compound & space group & case & method & remark & result \\
\hline
bare α-quartz SiO2(0001), closed by siloxane bridges & - & band of the antisymmetric Si-O stretch of O bonded to Hf and two Si (the lower in wavenumber of 2 such; one mode per cell) at the reacting site after the step HfCl4 → HfCl3* + Cl*, 1.4 nm² cell & rev-vdW-DF2 & such values missed their lab check in r2SCAN+rVV10; the product may have lower forms & harmonic normal-mode frequency 963 cm-1 \\
Si(001)-(2×1) surface terminated with hydrogen except at the reaction site & - & band of the antisymmetric Si-H stretch of SiH3 bonded to Si (2 modes per cell) at the reacting site after the step Si2H6(g) → Si2H5* + H* (at the two atoms of one dimer (bare Si and bare Ge)), 2.4 nm² cell & r²SCAN+rVV10 & the product may have lower forms & harmonic band position averaged over modes with intensities as weights 2216 cm-1; anharmonic vibrational frequency in the Morse approximation 2139 cm-1; harmonic wavenumber with deuterium substituted for hydrogen 1601 cm-1 \\
monoclinic HfO2 & P21/c & Si on Hf's site next to Si on Hf's site, charge 0, C1 symmetry, local vibrational mode: the 2nd highest of 2, mainly a stretch of O-Si & r2SCAN & its lab check passed, but had no case like this; may lie within the host's longitudinal optical band & mode frequency (harmonic) 867 cm-1; harmonic LVM frequency (²⁸Si → ³⁰Si at both defect Si atoms) 859 cm-1; harmonic frequency ω with an O atom 1.66 Å away from the defect's Si labeled as ¹⁸O instead of ¹⁶O 846 cm-1 \\
HfZrO₄ & Pc & aluminum-hydrogen pair (Al_Zr–Hᵢ), polar orthorhombic phase, Hf and Zr in alternate (001) planes, charge -2, C1 symmetry, local vibrational mode: the 2nd highest of 3 & PBEsol at r²SCAN's lattice & - & harmonic wavenumber for a supercell of 96 lattice sites with single-k-point sampling 1134 cm-1 \\
surface-hydroxylated α-Al₂O₃(0001) with bridge-bonded OH at an areal density of 15.3 nm⁻² & - & band of the antisymmetric deformation of CH3 bonded to Si (6 modes per cell) at the reacting site after the step O-H* + SiMe3Cl → O-SiMe3* + HCl, 1.4 nm² cell & r²SCAN+rVV10 & such values missed their lab check in r2SCAN+rVV10; the product may have lower forms & harmonic band position averaged over modes with intensities as weights 1470 cm-1; harmonic wavenumber with deuterium substituted for hydrogen 1061 cm-1 \\
ZB GaAs & - & carbon-hydrogen pair (C_As–Hᵢ), charge 0, C3v symmetry, local vibrational mode: the highest of 4, mainly a stretch of C-H & r2SCAN & - & mode frequency (harmonic) 2798 cm-1; harmonic wavenumber for a supercell of 64 lattice sites with single-k-point sampling 2832 cm-1; harmonic frequency with the defect's H replaced by D 2051 cm-1; vibrational frequency in the harmonic approximation with the defect's C labelled as ¹³C rather than ¹²C 2790 cm-1 \\
β-Si₃N₄ & - & boron-hafnium pair (BSi–HfSi), charge -1, C1 but nearly Cs symmetry, local vibrational mode: the highest of 3, in a phonon gap & HSE06 at r²SCAN's lattice & its lab check passed, but had no case like this & mode frequency (harmonic) 833 cm-1 \\
H/Ge(110) (H-capped everywhere but the reacting site) & - & band of the bend of GeH bonded to three Ge (4 modes per cell) at the reacting site after the step SiH3CH3(g) → SiH2CH3* + H* (at two bonded surface atoms (bare Ge and bare Ge)), 1.4 nm² cell & r²SCAN+rVV10 & the product may have lower forms & harmonic band position averaged over modes with intensities as weights 580 cm-1; harmonic wavenumber with deuterium substituted for hydrogen 415 cm-1 \\